{"compound": "monoclinic Mn₂S₄V", "space_group": "C2/m", "method": "DFT-r2SCAN", "volume [A^3/atom]": 17.7}
{"compound": "HfWN", "space_group": "P3m1", "system": "(11-20) surface, 6.2 Å film", "method": "DFT-HSE06", "electronic DOS in a window of about ±0.2 eV centered on the Fermi energy [states/eV per atom]": 0.236}
{"compound": "wolframite-type magnesium molybdate", "space_group": "P2/c", "system": "Ge_O defect (next to 1 Mg and 2 Mo), 1-in-16 replacement", "method": "DFT-HSE06", "unit-cell parameter a [Å]": 4.911, "unit cell dimension b [Å]": 5.746, "unit-cell parameter c [Å]": 5.306, "⟨d⟩ from the doped site to its 3 NNs [Å]": 1.843, "change in average atomic volume [%]": 11.80}
{"compound": "TaMoS4", "space_group": "P1", "method": "r2SCAN+D3(BJ)", "electronic DOS in a window of about ±0.4 eV centered on the Fermi energy [states/eV per atom]": 0.432}
{"compound": "monoclinic Ca₂Sc₃Se₆", "space_group": "C2/m", "method": "DFT-PBEsol", "Debye temperature from elastic constants [K]": 332.2}
{"compound": "CuAgAl2S2Te2", "space_group": "P1", "method": "PET-OMat-S (machine-learned potential)", "heat of formation [eV per atom]": -0.53}
{"compound": "tetragonal Au₃Ti₂", "space_group": "I4/mmm", "method": "MACE-MPA-0 (machine-learned potential)", "volume [A^3/atom]": 17.3}
{"compound": "monoclinic In₆S₂Se₃Te", "space_group": "Cm", "method": "HSE06+D3(BJ)", "calculated direct gap Eg,dir [eV]": 1.261, "harmonic average of the effective mass of holes over crystal directions [m_e]": 0.286}
{"compound": "orthorhombic Ag₁₄AuBi", "space_group": "Amm2", "system": "neutral Oᵢ defect, periodic cell with 32 atoms", "method": "HSE03", "electronic DOS in a window of about ±0.4 eV centered on the Fermi energy [states/eV per atom]": 0.254}
{"compound": "tetragonal LaPd₆Sc", "space_group": "P4/mmm", "system": "neutral Va_La defect, periodic cell with 32 atoms", "method": "HISS", "electronic DOS in a window of about ±0.4 eV centered on the Fermi energy [states/eV per atom]": 0.242}
{"compound": "PdSe₆WZr", "system": "Cl_Se defect (site 4 of 6) in a sheet, 1-in-18 replacement", "method": "r2SCAN+SOC", "electronic DOS in a window of about ±0.4 eV centered on the Fermi energy [states/eV per atom]": 0.238}
{"compound": "K2MoOF5", "space_group": "I4mm", "method": "DFT (LDA)", "remark": "doubtful: it includes the strain energy of another functional's geometry", "heat of formation [eV per atom]": -2.91}
{"compound": "cubic Mo₆PbRh", "space_group": "Pm3̄", "method": "MACE-MPA-0 (machine-learned potential)", "volume [A^3/atom]": 16.2}
{"compound": "orthorhombic GeMo₅Nb₆", "space_group": "Immm", "system": "(001) surface, slab thickness = 13.5 Å", "method": "DFT-HSE06", "work function φ [eV]": 4.80}
{"compound": "rhombohedral CrMo₂O₆V", "space_group": "R3", "system": "neutral Moᵢ defect, periodic cell with 40 atoms", "method": "PBEsol+U", "remark": "doubtful: the moment doesn't fit the electron count, so bands are partly filled on this k-mesh", "total magnetic moment per cell [μB]": 3.557, "max. atomic spin moment ms [μB]": 2.661}
{"compound": "rhombohedral AuFeO₆Sr₂", "space_group": "R3̄", "method": "DFT-PBEsol", "remark": "not the ground state; doubtful; without LO-TO splitting", "highest Γ-point phonon frequency [1/cm]": 550}